Compound; Symmetry; System; Method; Result
V2CO; R-3m; (11-20) surface, 8.8 Å film; PBEsol; "⟨dNN⟩ 1.973 Å; slab thickness between the outermost nuclei 7.620 Å; minimum atomic pair distance r_min 1.944 Å"
(10-10)-oriented δ′-niobium nitride surface; #194; 7.7 Å film; r²SCAN; "⟨dNN⟩ 2.157 Å; slab thickness between the outermost nuclei 6.449 Å; minimum atomic pair distance r_min 2.130 Å"
LiFeO2; I41/amd; (001) surface, 6.1 Å film; PBEsol; "⟨dNN⟩ 1.994 Å; slab thickness between the outermost nuclei 4.356 Å; minimum atomic pair distance r_min 1.991 Å"
GaAl5Se6; -; isolated sheet; PBE; "⟨dNN⟩ 2.469 Å; thickness excluding van der Waals radii 4.907 Å; cell length a 6.551 Å; mean Ga–neighbor distance (4 nearest neighbors) 2.523 Å; mean Al–neighbor distance (4 nearest neighbors) 2.496 Å"
CdZnTe2; R3m; (11-20) surface, 9.0 Å film; PBE; "⟨dNN⟩ 2.690 Å; slab thickness between the outermost nuclei 7.566 Å; minimum atomic pair distance r_min 2.628 Å"
Ga2TeSe; R3m; sheet, 1 layer; PBE+D3(BJ); "⟨dNN⟩ 2.513 Å; thickness excluding van der Waals radii 4.897 Å; cell length a 3.932 Å"
(010)-oriented Ga2AsN surface; #8; 16.0 Å film; PBEsol; "⟨dNN⟩ 2.060 Å; slab thickness between the outermost nuclei 15.53 Å; minimum atomic pair distance r_min 1.854 Å"
(010)-oriented ZnHgCd3Te5 surface; #8; 9.1 Å film; PBEsol; "⟨dNN⟩ 2.701 Å; slab thickness between the outermost nuclei 7.388 Å; minimum atomic pair distance r_min 2.578 Å"
(11-20)-oriented AlInN2 surface; #156; 6.6 Å film; LDA; "⟨dNN⟩ 1.890 Å; slab thickness between the outermost nuclei 5.251 Å; minimum atomic pair distance r_min 1.796 Å"
(100)-oriented NbVO4 surface; #113; 4.7 Å film; PBEsol; "⟨dNN⟩ 1.853 Å; slab thickness between the outermost nuclei 4.457 Å; minimum atomic pair distance r_min 1.832 Å"
Ta3N5; Cmcm; (001) surface, 10.2 Å film; PBEsol; "⟨dNN⟩ 1.950 Å; slab thickness between the outermost nuclei 9.024 Å; minimum atomic pair distance r_min 1.843 Å"
(11-20)-oriented PbSiC2 surface; #160; 3.4 Å film; PBE; "⟨dNN⟩ 1.884 Å; slab thickness between the outermost nuclei 1.887 Å; minimum atomic pair distance r_min 1.764 Å"
(110)-oriented Al2NiCo surface; #25; 6.5 Å film; PBE; "⟨dNN⟩ 2.428 Å; slab thickness between the outermost nuclei 4.666 Å; minimum atomic pair distance r_min 2.366 Å"
GaInSe2; #160; isolated sheet, 2 layers; PBE+D3(BJ); "⟨dNN⟩ 2.573 Å; thickness excluding van der Waals radii 13.28 Å; mean interlayer d-spacing 8.157 Å"
(100)-oriented Ni3Pd2 surface; #12; 7.4 Å film; PBE; "⟨dNN⟩ 2.519 Å; slab thickness between the outermost nuclei 6.433 Å; minimum atomic pair distance r_min 2.494 Å"
(10-10)-oriented In6PSb5 surface; #164; 3.7 Å film; PBE; "⟨dNN⟩ 2.946 Å; slab thickness between the outermost nuclei 4.841 Å; minimum atomic pair distance r_min 2.699 Å"
Sc2YN3; -; (110)-oriented slab, about 9 Å thick ({100} on the underlying cubic axes), with Ga for the outermost Y; PBEsol; "⟨dNN⟩ 2.157 Å; thickness excluding van der Waals radii 6.854 Å; substituent–host nearest-neighbor distance in the film 2.024 Å"
(010)-oriented Ga3AlAs4 surface; #8; 9.9 Å film; LDA; "⟨dNN⟩ 2.418 Å; slab thickness between the outermost nuclei 8.356 Å; minimum atomic pair distance r_min 2.386 Å"
(100)-oriented Bi2TiZr2Mg surface; #71; 8.3 Å film; PBE; "⟨dNN⟩ 2.977 Å; slab thickness between the outermost nuclei 7.261 Å; minimum atomic pair distance r_min 2.851 Å"
(001)-oriented Pt2GeSi surface; #4; 10.9 Å film; PBEsol; "⟨dNN⟩ 2.414 Å; slab thickness between the outermost nuclei 8.738 Å; minimum atomic pair distance r_min 2.394 Å"
zirconium titanate (ZrTiO4); -; (100)-oriented slab, about 8 Å thick, with S for the outermost O; PBE; "⟨dNN⟩ 1.959 Å; thickness excluding van der Waals radii 8.748 Å; substituent–host nearest-neighbor distance in the film 2.464 Å"
simple cubic Ge; Pm-3m; (111) surface, 7.7 Å film; PBEsol; "⟨dNN⟩ 2.565 Å; slab thickness between the outermost nuclei 5.848 Å; minimum atomic pair distance r_min 2.523 Å"
(010)-oriented AlGaIn2As3P surface; #8; 4.1 Å film; PBEsol; "⟨dNN⟩ 2.412 Å; slab thickness between the outermost nuclei 2.929 Å; minimum atomic pair distance r_min 2.323 Å"
barium chloride (BaCl2); -; (001)-oriented slab, about 9 Å thick, with F for the outermost Cl; PBEsol; "⟨dNN⟩ 2.863 Å; thickness excluding van der Waals radii 6.905 Å; substituent–host nearest-neighbor distance in the film 2.677 Å"